formula & symmetry & system & functional & d_min(S-Si) [angstrom] & d_min(S-W) [angstrom] & S offset from the nearest ideal Si position [angstrom] & S jump distance [angstrom] \\
\hline
Si2 W1 & I4/mmm & interstitial sulfur (S_i) diffusion, at the highest saddle for diffusion in three dimensions, S next to 4 Si and 2 W & DFT (r2SCAN) & 2.10 & 2.51 & 1.54 & 1.75 \\